DFT results

r2SCAN+rVV10 predicts that rock salt AlN with Be on 16.7% of the cation sites and Zr on 16.7% of the cation sites (stress-free, one quasi-random Al32Be8Zr8N48 cell) has an effective coordination number of Al of 5.7, a mean bond length of Al of 2.034 Å, an effective coordination number of Zr of 5.6, a mean bond length of Zr of 2.154 Å, an effective coordination number of Be of 3.1 and a mean bond length of Be of 1.755 Å.
r2SCAN+rVV10 gives AlN in the flat-layer P6_3/mmc-type hexagonal structure (planarity imposed), with In on 8.33% and Gd on 8.33% of cation sites (fully relaxed, single Al40In4Gd4N48 SQS) an effective coordination number of Al of 4.3, a mean bond length of Al of 1.954 Å, an effective coordination number of In of 4.8, a mean bond length of In of 2.155 Å, an effective coordination number of Gd of 4.8 and a mean bond length of Gd of 2.239 Å.
r2SCAN+rVV10 gives lithium and hafnium co-doped zinc blende AlN, 4.17 at.% Li and 8.33 at.% Hf on the cation sublattice (fully relaxed, single Al42Hf4Li2N48 SQS) an effective coordination number of Al of 3.9, a mean bond length of Al of 1.894 Å, an effective coordination number of Li of 3.9, a mean bond length of Li of 2.057 Å, an effective coordination number of Hf of 4.0 and a mean bond length of Hf of 2.029 Å.
r2SCAN+rVV10 gives zinc blende AlN with B on 8.33% of the cation sites and Y on 8.33% of the cation sites (stress-free, one quasi-random Al40B4Y4N48 cell) an effective coordination number of Al of 4.0, a mean bond length of Al of 1.895 Å, an effective coordination number of Y of 4.0, a mean bond length of Y of 2.176 Å, an effective coordination number of B of 3.7 and a mean bond length of B of 1.658 Å.
r2SCAN+rVV10 gives B1-phase AlN with Be occupying 12.5% and Hf occupying 12.5% of cation sites (fully relaxed, single Al36Be6Hf6N48 SQS) an effective coordination number of Al of 5.8, a mean bond length of Al of 2.031 Å, an effective coordination number of Hf of 5.8, a mean bond length of Hf of 2.133 Å, an effective coordination number of Be of 3.0 and a mean bond length of Be of 1.739 Å.
r2SCAN+rVV10 predicts that monoclinic (P21/c) Hf0.25Zr0.75O2 with Al on 6.25% of the cation sites and compensating vacancies on 1.56% of the O sites (stress-free, one quasi-random Zr23Hf7Al2O63 cell) has an effective coordination number of Al of 5.2, a mean bond length of Al of 1.921 Å, an effective coordination number of Zr of 6.5, a mean bond length of Zr of 2.130 Å, an effective coordination number of Hf of 6.7 and a mean bond length of Hf of 2.128 Å.
r2SCAN+rVV10 gives ZrO2:(Al,V) in the polar Pca2₁ phase, on 3.12% and 3.12% of cation sites respectively (fully relaxed, single Zr30AlVO64 SQS) an effective coordination number of Al of 5.1, a mean bond length of Al of 1.938 Å, an effective coordination number of Zr of 6.5, a mean bond length of Zr of 2.136 Å, an effective coordination number of V of 4.8 and a mean bond length of V of 1.841 Å.
r2SCAN+rVV10 gives AlN in the flat-layer P6_3/mmc-type hexagonal structure (planarity imposed), with Mg on 16.7% and Ti on 16.7% of cation sites (in-plane lattice fixed to that of wurtzite (0001) at +1% biaxial strain, one Al32Mg8Ti8N48 special quasirandom structure) an effective coordination number of Al of 3.8, a mean bond length of Al of 1.869 Å, an effective coordination number of Mg of 4.3, a mean bond length of Mg of 2.005 Å, an effective coordination number of Ti of 4.2 and a mean bond length of Ti of 1.921 Å.
r2SCAN+rVV10 predicts that AlN in the flat-layer P6_3/mmc-type hexagonal structure (planarity imposed), with Ca on 8.33% and Ti on 8.33% of cation sites (in-plane lattice fixed to that of wurtzite (0001) at +2% biaxial strain, one Al40Ca4Ti4N48 special quasirandom structure) has an effective coordination number of Al of 3.9, a mean bond length of Al of 1.886 Å, an effective coordination number of Ca of 4.7, a mean bond length of Ca of 2.171 Å, an effective coordination number of Ti of 4.5 and a mean bond length of Ti of 1.952 Å.
r2SCAN+rVV10 gives zinc blende AlN with C on 4.17% of the anion sites and O on 4.17% of the anion sites (stress-free, Al48C2N44O2 cell) an effective coordination number of Al of 4.0, a mean bond length of Al of 1.893 Å, an effective coordination number of N of 4.0, a mean bond length of N of 1.891 Å, an effective coordination number of C of 4.0 and a mean bond length of C of 1.893 Å.
r2SCAN+rVV10 gives AlN in the flat-layer P6_3/mmc-type hexagonal structure (planarity imposed), with Ca on 16.7% and Hf on 16.7% of cation sites (in-plane lattice fixed to that of wurtzite (0001) at +1% biaxial strain, one Al32Ca8Hf8N48 special quasirandom structure) an effective coordination number of Al of 3.5, a mean bond length of Al of 1.878 Å, an effective coordination number of Ca of 4.6, a mean bond length of Ca of 2.219 Å, an effective coordination number of Hf of 4.3 and a mean bond length of Hf of 2.056 Å.